{"formula": "vasilite (Pd16S7)", "xc": "r2SCAN", "density [g/cm³]": 8.82, "energy above competing phases [meV/atom]": -3, "cohesive energy [eV/atom]": 4.07, "states at Fermi level [per eV per atom]": 0.68}
{"formula": "TaMo", "sg": "Pm-3m", "case": "(211) surface", "xc": "r2SCAN+rVV10", "surface energy [J/m²]": 3.57}